Calculated properties

An O atom (bonded to 1 H at 1.05 Å and 2 Si at 1.72 to 1.73 Å; bonded to the added H; 4.2 Å into the amorphous SiO2 from the interface) at interstitial H (charge +1; 4.8 Å into the amorphous SiO2 from the interface) in a stack of SiO2 on Si0.75Ge0.25(001) strained to Si was studied in r²SCAN ΔSCF on HSE06 geometries (remark: atoms' shifts narrowly missed their lab check; one small model of the interface; the alloy is an ordered stand-in), where its oxygen 1s binding energy minus its average over the interior of the amorphous SiO<sub>2</sub> lacking the defect equals 2.88 eV. A surface Co atom (bonded to 7 Si, and to Mo of the adsorbate; 0.8 Å below the adsorbate-free surface's top heavy atom) beside intact adsorbed MoOCl4 on uncovered (111) face of CoSi<sub>2</sub> with a terminal silicon–cobalt–silicon trilayer (surface coverage 0.91 nm⁻²) was studied in RPBE ΔSCF on r²SCAN+rVV10 geometries (remark: its lab check passed, but had no case like this; partly dissociated, with a bond stretched by over 18%; its calibration, in a metal, may not carry over; at best metastable, as a reacted form is lower), where its Co 2p3/2 core-level binding energy relative to E<sub>F</sub> (calibrated against one experimental peak) equals 778.49 eV.